rutile TiO2 with 2 In for Ti and 1 Mo for Ti in 16 formula units, lowest arrangement found, stress-free, space group P1, the ideal rutile cell's axes a ≤ b; r2SCAN+rVV10 (remark: not checked against measurements; the rutile cell can't hold a distortion that may lower it; undoped rutile TiO2 comes out much too soft; includes local shifts around the defects); polar displacement parallel to a averaged over titanium sites: 0.024 angstrom; site-averaged Ti polar displacement δ<sub>b</sub>: 0.036 angstrom; average Ti polar off-centering along c: 0.039 angstrom; ionic polarisation using formal charges: 11.5 μC cm⁻²
zinc(II) oxide, P<sub>O</sub>, net spin 0 μB at charge +3 and 1 μB at charge +2, in a metastable form at charge +3; DD-r2SCAN (remark: the same atoms are lower as another defect; it has rearranged away from the named sites; one charge is never the lowest (negative U)); configuration coordinate displacement ΔQ for the +3/+2 transition: 17.59 amu^½ Å; largest atomic displacement between the +3 and +2 charge states: 1.76 angstrom
the reaction HCl* → Cl* + H* on Al-terminated D023-ZrAl3(110); RPBE//rev-vdW-DF2 (remark: not checked against measurements); energy change of the surface reaction, each species adsorbed on its own: -1.66 eV
CdTe:Al (F-43m, N_Al = 9.0×10²⁰ cm⁻³, 6.25% of Cd sites), periodic array of neutral dopants, at the undoped r2SCAN+rVV10 lattice, no spin-orbit coupling; LAK on r2SCAN geometries (remark: the same calculation in HSE06 missed its lab check; the sampled k-points may miss some valleys); height of the Fermi level above the valence band top: 2.437 eV; absorption-edge blueshift: 1.138 eV; electron Drude effective mass: 0.371 m0; bare plasma frequency ω<sub>p</sub>: 1.83 eV
phosphorus diffusion along the CSL heterointerface of Ru(0001) and Ti-terminated TiN(111), matched at 16:13 surface cells, rotated by 13.9°, TiN strained by 0.3% and 0.3%; RPBE (remark: the same calculation in r2SCAN missed its lab check; an idealized interface); substitutional phosphorus energy relative to the most stable phosphorus state there: 0.00 eV; energy difference between the substitutional P–vacancy pair on Ru sites and the most stable state of P there: 1.29 eV; energy of interstitial or interstitialcy P above the most favourable P configuration there: 1.98 eV
a-InGaZnO (In:Ga:Zn = 3:1:1), In atom (bonded to 4 O and 1 H; to 5 O without the defect; 1.80 Å from the defect) at an O vacancy with one H 2.1 Å away (charge -1; as H on metal; the missing O was bonded to 1 In and 3 Zn; the metals nearest to the vacant site are Zn at 1.6 Å, Zn at 1.9 Å, In at 2.0 Å, Zn at 2.7 Å and Zn at 3.3 Å); LAK on r2SCAN geometries (remark: such values missed their lab check, which had only other elements; a learned potential made the glass; it may ionize in a larger cell; metals trap two of the electrons, and in HSE06 such forms are almost never as stable as charge +1); C_Q (e²qQ/h) of ¹¹⁵In: -288 MHz
hydroxylated (0001) slab of hexagonal La<sub>2</sub>O<sub>3</sub> bearing 10.0 OH per square nanometer of surface, reaction O-ZrCl3* + H2O → O-ZrCl2(OH)* + HCl (co-reactant's ligand exchange; following O-H* + ZrCl4 → O-ZrCl3* + HCl; the grafted Zr is bonded to one O and two OH of the surface), 1.20 nm² cell; transition-state theory on r2SCAN+rVV10 (remark: this method missed its lab check on barriers; the barrier may be largely the molecule's release from another site; the products lie above the transition state); log10 of the gas-surface reaction rate in s⁻¹ per free site at a reactant gas pressure of 1 Torr and 200 °C: 2.2; log10 of the gas-surface reaction rate in s⁻¹ per free site at a reactant gas pressure of 1 Torr and 300 °C: 2.4; log10 of the gas-surface reaction rate in s⁻¹ per free site at a reactant gas pressure of 1 Torr and 400 °C: 2.6; log10 k (s⁻¹) for barrier crossing from the adsorbed state, 100 °C: 0.5; log10 k (s⁻¹) for barrier crossing from the adsorbed state, 200 °C: 3.3; log10 k (s⁻¹) for barrier crossing from the adsorbed state, 300 °C: 5.2
clean (001) face of TiSi<sub>2</sub> in the C54 structure, F atom (bonded to C; F-C 1.34 Å; one of 2 alike) of intact adsorbed hexafluoroacetylacetone (enol), coverage 0.64 per nm²; RPBE ΔSCF on r2SCAN+rVV10 geometries (remark: not checked against measurements; the thin slab distorts; the surface is metastable, as it has a lower form); core-level F 1s binding-energy shift (relative to F bonded to C in gaseous Hhfac, a mean over 3 such atoms, after adding the adsorbate-free surface's work function): -2.05 eV
1L MoS<sub>2</sub> covered by amorphous HfO<sub>2</sub>, O atom (bonded to 3 Hf at 1.97 to 2.07 Å; 2.5 Å from the defect's centre; 6.5 Å into the amorphous HfO2 from the other interface) at an O vacancy (charge 0; 5.1 Å into the amorphous HfO2 from the interface) in a stack; r2SCAN ΔSCF on HSE06+D3(BJ) geometries (remark: atoms' shifts narrowly missed their lab check; one small model of the interface); oxygen 1s binding energy minus its average over the interior of the amorphous HfO<sub>2</sub> lacking the defect: 0.17 eV
initially clean anatase TiO<sub>2</sub>(001) after adsorption of 0.8 HCl/nm², 1.28 nm² cell; HSE06//r2SCAN+rVV10 (remark: a rebuilt layer, which a real surface needn't reach; the starting surface has a lower form); vacuum-referenced VBM of the slab's upper half: -8.16 eV; CBM of the slab's upper half vs. vacuum: -4.57 eV
Mo-for-Ru substitution at the coincidence-site-lattice interface of RuAl(110) with O-terminated α-quartz SiO<sub>2</sub>(0001), one solute atom per 1.26 nm², matched at 10:6 surface cells, rotated by 0°, SiO2 strained by 1.1% and -1%; GGA-PBEsol (remark: the same calculation in r2SCAN missed its lab check; an idealized interface, with no sites tried inside the SiO2; the partner has distorted; the interface was relaxed in a higher electronic state; the conductor would break within itself first; the fracture surfaces are metastable; the bare oxygen-rich face may have a lower form); Rice-Wang change in work of separation per solute atom, solute on the RuAl fracture surface (negative if embrittling): 0.24 eV
TS of water-induced Mo–O bond cleavage in MoO<sub>2</sub>(OH)–OMoO<sub>2</sub>OH, a MoO<sub>3</sub> cluster model, in aqueous solution, 4 further explicit waters, in pure water, hydrolysis; at this point: Mo-O breaks; B3LYP-D4/C-PCM; interatomic distance r(Mo-O) for the bond to the departing group: 3.027 angstrom; imaginary frequency magnitude: 50 1/cm